formula	system	functional	remark	longest Ti-F bond length within the adsorbate [Å]
TiF4 on Si-terminated C54 TiSi2(111) with 13.2 preadsorbed F atoms per nm²	1.36 nm² surface supercell	rev-vdW-DF2	the surface itself rearranges; the layer rearranges into a lower form than its reference; an adsorbed state may be short-lived; the layer has a lower arrangement that the search missed; the search may have missed a lower arrangement of the layer; may include a further rebuilding of the surface; the layer is metastable	1.76